Sc2Ti2O7 (C2/m) | HSE06 with spin-orbit coupling where it matters, averaged at 300 K, over all directions | mean hole mass in HSE06 1.74 mₑ
BaAl2Te4 (P4/nbm) | HSE06 with spin-orbit coupling where it matters, averaged at 300 K, over all directions | mean hole mass in HSE06 0.71 mₑ
sulvanite-type copper tantalum sulfide (P-43m), carriers: holes | HSE06 with spin-orbit coupling where it matters, averaged at 300 K, over all directions | mean hole mass in HSE06 1.02 mₑ
HfZr2N4 (Pnma), carriers: holes | HSE06 with spin-orbit coupling where it matters, averaged at 300 K, over all directions | mean hole mass in HSE06 1.03 mₑ